* In5Cl3I2 in No. 12: DFT-LDA hole effective mass m_h* harmonically averaged over directions 0.384 mₑ